Simulation summary

1. R3m GeTe(11$\bar{2}$0) contacted by P6/mmm TaB$_2$(10$\bar{1}$1): r²SCAN+rVV10 with HSE06 band edges (remark: this method failed a lab check: a barrier's change between two metals on one substrate) hole injection barrier -0.04 eV
2. P$\bar{3}$m1 Ge$_2$As$_2$Te$_5$(0001) contacted by Fd$\bar{3}$m YIr$_2$(111): r²SCAN+rVV10 with HSE06 band edges (remark: this method failed a lab check: a barrier's change between two metals on one substrate) hole injection barrier 0.38 eV
3. P$\bar{3}$m1 BaMg$_2$Bi$_2$(0001) contacted by Fd$\bar{3}$m LaPt$_2$(111): r²SCAN+rVV10 with HSE06 band edges (remark: this method failed a lab check: a barrier's change between two metals on one substrate) hole injection barrier -0.07 eV
4. a-YO$_{0.91}$N$_{0.39}$/4H-SiC: r²SCAN with hybrid band edges (remark: a learned potential made the glass; this method missed its lab check) hole injection barrier 0.566 eV
5. interface between Ni$_3$Sn$_4$ and BAs(001): r²SCAN with HSE06 band edges (remark: this method failed its lab check) hole injection barrier 0.28 eV
6. amorphous Al0.7Si0.3O0.37N0.86 on 4H-SiC: r²SCAN with hybrid band edges (remark: a learned potential made the glass; this method missed its lab check) hole injection barrier 0.596 eV
7. Fm-3m InTe(110) on R3m GeTe(11-20): r²SCAN+rVV10 with HSE06 band edges (remark: this method failed a lab check: a barrier's change between two metals on one substrate) hole injection barrier 0.15 eV
8. Pt on AlGaSb2(110): r²SCAN with HSE06 band edges (remark: this method failed a lab check: a barrier's change between two contacts on one III–V crystal; this method failed a lab check: a barrier's change between two nitrides or other such compounds on Si or Ge) hole injection barrier 0.31 eV
9. R3m GeTe(11$\bar{2}$0) contacted by P2$_1$3 PdGa(110): r²SCAN+rVV10 with HSE06 band edges (remark: this method failed a lab check: a barrier's change between two metals on one substrate) hole injection barrier -0.19 eV